DFT results

DFT (PBE) predicts that HfSnO4 in P2/c, monoclinic has a conduction-band effective mass of 0.47 m_0.
DFT (LDA) predicts that 4H-silver (initial space group P63/mmc) has a density of electronic states g(E) within roughly 0.2 eV on either side of the Fermi level of 0.268 states/eV per atom and an energy relative to hcp of -4.87 meV/atom.
DFT (PBEsol) predicts that PtMn in P4/mmm, tetragonal (remark: doubtful: the run may have ended in a false, metastable or unconverged electronic or spin state) has a density of electronic states g(E) within roughly 0.4 eV on either side of the Fermi level of 0.595 states/eV per atom and a largest local spin magnetic moment μ_spin of 3.422 μ_B. In experiments on PtMn (P4/mmm), the ordered moment is 4.3 μB (for Mn, neutron diffraction).
SCAN gives cubic perovskite magnesium titanate a shear modulus (VRH average) of 99.89 GPa, a Young's modulus (Voigt–Reuss–Hill average) of 257.7 GPa, an elastic stiffness coefficient c11 of 386.0 GPa, an elastic stiffness coefficient c12 of 113.8 GPa and an elastic stiffness coefficient c44 of 81.07 GPa.